Calculated properties

HSE06 on r²SCAN geometries gives an O atom (bonded to 3 In and 1 Zn; 2.51 Å from the defect) at interstitial H (charge +1; as a hydroxyl; nearest metals In at 2.3 Å, In at 2.6 Å, Zn at 2.6 Å, In at 2.6 Å and In at 2.8 Å) in amorphous In-Ga-Zn oxide (In:Ga:Zn = 4:1:1) (remark: such values missed their lab check; a learned potential made the glass) a nuclear quadrupole coupling constant C_Q of ¹⁷O of 2.45 MHz.

r²SCAN with HSE06 band edges gives interstitial Ta in rutile GeO2 (space group P42/mnm) (in the growth that favours it most, with chemical potentials relative to the elements of -4 eV for Ta) (remark: a lower state may be missing; an unsure finite-size correction; not checked against measurements) a charge-state +5 formation energy (EF at the VB maximum) of -4.65 eV, a charge-state +4 formation energy (EF at the VB maximum) of -2.32 eV, a charge-state +3 formation energy (EF at the VB maximum) of -0.64 eV and a formation energy ΔEf with the Fermi level at the center of the bandgap of 4.74 eV.

rev-vdW-DF2 predicts that an ordered monolayer of the silanetriol C11H26O4Si (O-H* + R-Si(OH)3 → O-Si(OH)2R* + H2O, R = 11-hydroxyundecyl) on (0001) face of beta-Si3N4 covered with 6.0 OH and 6.0 NH per nm² (4 × 10¹⁴ molecules/cm², 2 per cell) (remark: the silanes aren't cross-linked) has a number of gauche defects in the chains of 0 per cell, an average number of molecule–surface bonds of 1 per molecule and a bond length ⟨r(Si_mol–O_surf)⟩ of 1.65 Å.

DD-r²SCAN predicts that the boron-boron pair (B(Ga)–B(Ga)) in wurtzite GaN (most stable configuration of each charge state) (remark: the pair may not be bound; not checked against measurements) has a lowest eigenvalue of the elastic dipole tensor in charge state 0 (positive for lattice expansion) of -34.0 eV, an intermediate eigenvalue of the elastic dipole tensor in charge state 0 (positive for lattice expansion) of -33.3 eV and a largest principal value of the elastic dipole tensor in charge state 0 (positive for lattice expansion) of -32.0 eV.

optB88-vdW on rev-vdW-DF2 geometries gives an ordered monolayer of the carboxylic acid C12H24O2 (R-COOH → RCOO* + ½ H2, R = undecyl) on bare (111)-oriented copper surface (5.21 × 10¹⁴ molecules/cm², 2 per cell) (remark: not checked against measurements) a SAM formation energy per molecule vs the unfunctionalized surface and gas-phase precursor (negative if exothermic) of -1.96 eV.

r²SCAN+rVV10 gives CF2 on amorphous Al2O3 with 7.2 OH/nm² (molecularly adsorbed at 0.90 per nm²) (remark: one small patch, and a learned potential made the glass; the surface is metastable, as it has a lower form; at best metastable, as a reacted form is lower in r2SCAN+rVV10; a bond of the surface opens) a surface distortion energy of 3.34 eV, a ΔE_def of the adsorbate of 0.31 eV, an interaction energy between the distorted adsorbate and distorted surface of -4.94 eV, a nonlocal correlation contribution to the adsorption energy (dispersion) of -0.18 eV, a ΔE_ZPE on adsorption of 0.11 eV and a highest normal-mode wavenumber of the adsorbate in the harmonic approximation of 1221 cm-1.

PBEsol predicts that Ag2 Mg1 Zn1 (space group #225) (r2SCAN lattice parameters and atomic positions) has a Fermi velocity averaged over the Fermi surface of 13.7 ×10⁵ m/s.

ωB97M-V//ωB97X-D3(BJ) gives the gas-phase dissociation SiMe2(NEt2)⁺ → SiMe(NEt2) + CH3⁺ (remark: not checked against measurements) a dissociation energy D_0 of 6.49 eV.

scalar-relativistic ωB97M-V predicts that an isolated Mo⁰–Sn⁰ atom pair (lowest electronic state found, head-on collision, vs. center-of-mass energy) (remark: not checked against measurements) has a r_min at 1 eV of 2.089 Å, a r_min at 3 eV of 1.963 Å, a r_min at 10 eV of 1.754 Å, a r_min at 30 eV of 1.513 Å, a r_min at 100 eV of 1.211 Å and a r_min at 300 eV of 0.945 Å.

r²SCAN + a Boltzmann size-effect model predicts that In (space group I4/mmm) ((101) top surface, current along [010], single crystal with fully diffuse surfaces) (remark: not checked against measurements) has a 295 K resistivity of a square nanowire, 5 nm × 5 nm cross-section of 25.6 μΩ cm, a 295 K resistivity of a square nanowire, 10 nm × 10 nm cross-section of 17.4 μΩ cm and a 295 K resistivity of a square nanowire, 20 nm × 20 nm cross-section of 13.4 μΩ cm.

optB88-vdW//r²SCAN+rVV10 gives the reaction O-H* + Mo(PhEt)2 → O-Mo(PhEt)(PhEt·H)* (Mo(PhEt)2 = bis(ethylbenzene)molybdenum) on a-TiO2 with an OH site density of 4.1 sites/nm² (1.46 nm² supercell) (remark: r2SCAN+rVV10 missed its lab check on barriers; a lower path may exist; a spin crossing wasn't calculated; a structure isn't fully relaxed; its electronic state is in doubt; one patch of a glass that a learned potential made; the path was followed in a higher electronic state) a transition-state energy relative to the separated reactants of -0.52 eV.

r²SCAN + SOC + Boltzmann transport with a constant relaxation time gives Cu4 Si4 Zr3 (space group #71) (r2SCAN-relaxed structure, a < b < c) (remark: the same calculation in r2SCAN missed its lab check on Hall coefficients for a constant mean free path) a 295 K ordinary Hall coeff. (low field, B along a, − for electrons, + for holes) of -0.555 ×10⁻¹⁰ m³/C, a weak-field ordinary Hall coefficient at 295 K with the magnetic field along the b axis of 4.09 ×10⁻¹⁰ m³/C, a weak-field ordinary Hall constant at 295 K for a c-axis field (positive if hole-like) of 8.00 ×10⁻¹⁰ m³/C and an ordinary Hall coefficient R0 in the weak-field limit at 295 K, averaged over directions (negative for electron-like carriers) of 3.85 ×10⁻¹⁰ m³/C.